Calculated properties

formula  symmetry  case  method  remark  result
bare W(110)  -  reaction [C4H12NSi]* + Mo(NMe2)4 → NMe2* + [C4H12NSi]Mo(NMe2)3* (Mo(NMe2)4 = tetrakis(dimethylamido)molybdenum) at a full inhibitor layer of bis(dimethylamino)dimethylsilane (bound by SiMe2(NMe2)2 → SiC4H12N* + C2H6N*; 1.3 per nm²), 1.48 nm² cell, gas at 10 Pa  transition-state theory on r²SCAN+rVV10  not checked against measurements; from a constrained structure, not a true saddle; the final products' energy is unknown; with estimated vibrations  log10 of the net rate per site in s⁻¹, ignoring competing reactions (150 °C) -43.4; log10 of the net rate per site in s⁻¹, ignoring competing reactions (250 °C) -36.3; log10 of the net rate per site in s⁻¹, ignoring competing reactions (350 °C) -31.4
gas-phase oxidative addition Rh(EtCp)(CO) + NH3 → RhH(EtCp)(NH2)(CO)  -  -  transition-state theory with Eckart tunneling on ωB97M-V//ωB97X-D3(BJ)  this method missed its lab check on rates; may be far slower at low pressure; the pair may be trapped as a complex  log10 of the reaction probability per collision (100 °C, high-pressure limit) -5.9; log10 of the reaction probability per collision (200 °C, high-pressure limit) -5.8; log10 of the reaction probability per collision (300 °C, high-pressure limit) -5.6; log10 of the reaction probability per collision (400 °C, high-pressure limit) -5.5
Ga migration along the Σ5 (310)[001] symmetric tilt grain boundary in fcc Au  -  -  RPBE  the same calculation in r2SCAN missed its lab check  energy of the substitutional Ga above the most stable state of Ga there 0.00 eV; energy of the pair of substitutional Ga and a vacancy on Au sites above the most stable state of Ga there 0.21 eV; energy of the Ga interstitial or interstitialcy above the most stable state of Ga there 0.22 eV
aqueous-phase reaction of HF2⁻ with Si(OH)3-SiH3 (Si cluster model) that breaks the Si-Si bond  -  no further explicit waters, etchant at 1 mol/L, associative path  ωB97M-V/SMD//B3LYP-D4  this method missed its lab check; B3LYP-D4 and ωB97M-V disagree, so the saddle may be misplaced; with so few waters the separated reactants lie too high, so the etchant seems too reactive  gas-phase electronic part of the Gibbs energy barrier at 25 °C 8.0 kJ/mol; continuum solvation part of the Gibbs energy barrier at 25 °C 36.2 kJ/mol; zero-point part of the Gibbs energy barrier at 25 °C -1.7 kJ/mol; thermal enthalpy part of the Gibbs energy barrier at 25 °C 1.5 kJ/mol; entropic (-TΔS) part of the Gibbs energy barrier at 25 °C -3.1 kJ/mol
Si(100)-(2×1), with one H on each dimer atom versus amorphous SiO2 with 4.1 OH per nm²  -  initial uptake of HfCl4 after the inhibitor (dimethylamino)trimethylsilane (100 Pa; a full layer wherever it stays), precursor at 10 Pa  transition-state theory on ωB97M-V//r²SCAN+rVV10 (no better than guessing on published processes)  r2SCAN+rVV10 missed its lab check on sticking probabilities; first steps on ideal surfaces, not a film's selectivity; one patch of a glass that a learned potential made; the limits are for a further step that takes 1 s or no time; the slab has a lower form; this approach missed its lab check on selectivity; uptake on SiO2 may be too high  lower limit of log10 of the uptake rate on H-terminated Si over that on SiO2 (150 °C) -9.1; lower limit of log10 of the uptake rate on H-terminated Si over that on SiO2 (250 °C) -7.3; upper limit of log10 of the uptake rate on H-terminated Si over that on SiO2 (150 °C) -2.2; upper limit of log10 of the uptake rate on H-terminated Si over that on SiO2 (250 °C) -1.7
non-crystalline SiO2 with 4.1 surface OH groups per square nanometer  -  bis(ethylcyclopentadienyl)ruthenium adsorbed on a full inhibitor layer of dichlorodimethylsilane (bound by SiMe2Cl2 + H* → SiC2H6Cl* + HCl; 2.8 per nm²), supercell area of 1.45 nm²  optB88-vdW//r²SCAN+rVV10  not checked against measurements; one patch of a glass that a learned potential made; the slab has a lower form  molecular adsorption energy (negative if bound) -0.84 eV
Si0.5Ge0.5(100)-(2×1) with one Cl per dimer atom  -  etch step (*Ge)GeCl3 → *GeCl + GeCl2(g) (GeCl2 leaving; once the site has reacted with 2 Cl2), site where one germanium atom initially binds three chlorine atoms at 2.17, 2.17 and 2.18 Å and a second germanium at 2.57 Å, in-plane cell area 1.22 nm²  r²SCAN+rVV10  this method missed its lab check on barriers; a lower path may exist; includes the strain of a crowded layer; one random arrangement of the alloy  activation barrier 0.46 eV; reverse barrier (from the adsorbed products) 0.67 eV; overall barrier (largest rise from any state to a later one, desorption included) 0.48 eV
Cl–Si bond cleavage in adsorbed SiCl on Ni(111), leaving Cl* and Si*  -  -  r²SCAN+rVV10//rev-vdW-DF2  not checked against measurements  reaction energy (each species adsorbed separately) -0.14 eV
h-BN  P63/mmc  Sc on B's site  DD-RSH-CAM  -  zero phonon line (electron capture at charge +1) 5.70 eV; relaxation energy (electron capture at charge +1) 0.78 eV; mean phonon energy (electron capture at charge +1) 119 meV; lower bound on the Huang Rhys factor (electron capture at charge +1) 6.6; classical barrier to nonradiative capture (electron capture at charge +1) 7.78 eV; emission peak if radiative (electron capture at charge +1) 4.92 eV
bare ruthenium(0001)  -  TaCl5 adsorbed on a full inhibitor layer of aniline (bound by aniline → C6H6N* + ½ H2; 1.9 per nm²), less one molecule per cell,, supercell area of 1.57 nm²  r²SCAN+rVV10  not checked against measurements  molecular adsorption energy (negative if bound) -4.21 eV
gaseous WOF2⁻  -  doublet, anion of: difluorooxotungsten  ωB97X-D3(BJ)  -  W-O distance 1.706 Å; W-F distance (center to ligand) 1.926 Å; F-W-F angle 115 degrees; F-W-O angle 122 degrees
reaction Ti(NH2)(Cp)* + H* → Ti(NH2)* + CpH* on N/Ti-terminated TiN(100)  -  -  harmonic transition-state theory on RPBE//rev-vdW-DF2  only an estimate, as no saddle converged  log10 of the backward rate constant in s⁻¹ (300 °C, per site at unit coverages) 11.6
reaction TaF2(OH)(g) + e⁻ → TaF2(g) + OH⁻(g)  -  -  ωB97M-V//ωB97X-D3(BJ)  not checked against measurements; a ground state's spin is unsure  thermochemical threshold energy at 0 K 3.99 eV
MoO2Cl2 adsorbed on Ir(111), with a quarter layer of O in fcc hollows (2×2)  -  coverage 0.98 per nm², intact  r²SCAN+rVV10  a bond of the surface opens  deformation energy of the surface 2.25 eV; deformation energy of the adsorbate 2.62 eV; interaction energy of the deformed adsorbate and surface -7.58 eV; nonlocal dispersion term of the adsorption energy -0.73 eV; zero-point energy change on adsorption 0.04 eV; highest harmonic wavenumber of the adsorbate 1009 cm-1
gaseous CoOCl2⁺  -  rearranged, cation of: dichlorooxocobalt  ωB97M-V//ωB97X-D3(BJ)  -  ground-state spin multiplicity 5
AlN(10-10), with one NH2 on each top Al and one H on each top N  -  band of the Al-N stretch of NH2 bonded to Al (mixed with the motion of the slab's own bonds; 2 modes per cell) at the reacting site before the step N-H* + SiMe3(NMe2) → N-SiMe3* + HNMe2, 0.9 nm² cell  rev-vdW-DF2  not checked against measurements  infrared intensity (per cell, field normal to the surface) 41 km/mol